{"compound": "Sn3GeSi2N8", "space_group": "Imm2, no. 44", "system": "(010) biaxial strain, ε = -2.4%", "method": "PET-OMAD-S (machine-learned potential)", "volume per atom [Å³/atom]": 10.6}
{"compound": "Ti5Nb2NiSi8", "space_group": "Pm", "system": "+2% biaxial strain in the (001) plane", "method": "PET-OMat-S (machine-learned potential)", "volume per atom [Å³/atom]": 15.2}